| Crystal | Symmetry | Case | Method | Remark | Result |
|---|---|---|---|---|---|
| CeScSi | No. 139 | - | DFT-PBEsol | - | formation energy from the elements -0.5 eV atom⁻¹ |
| CoNi5O8 | No. 216 | (111) biaxial strain, ε = +2% | hybrid DFT (HSE06) | doubtful: the run may have ended in a false, metastable or unconverged electronic or spin state | net magnetic moment μ 0.4 μB/atom |
| CuMn3Ag2 | No. 6 | - | DFT (r2SCAN) | - | average volume per atom 15 Å3/atom |
| C10H8Br2Cl2N2Pd | P-1 | - | r²SCAN+D3(BJ)-ATM | doubtful | me* 7.82 m_e |